Calculated properties

crystal; space group; functional; remark; energy of mixing from BaTa2O6 and SrTa2O6 in the Pbam structure [meV/atom]
monoclinic ordered Ba0.5Sr0.5Ta2O6; P2/m; GGA-PBEsol; doubtful: the cell and its end members may not have kept one structure; 3.640